Computed values

Compound, Symmetry, Case, Theory, Valence band maximum below the vacuum level [eV]
Mg2BrI3, Pm, "2D sheet, 3 ML", DFT (LDA), 6.52
Sb2STe2, R-3m, "2D sheet, 2 ML", r2SCAN+rVV10, 4.97
TlHF2, I4/mcm, "(100) face, 14.6-Å-thick slab", vdW-DF3-opt2, 7.24
Li2SrSe2 (lithium strontium selenide), P-3m1, "(11-20) face, 12.9-Å-thick slab", DFT (LDA), 5.00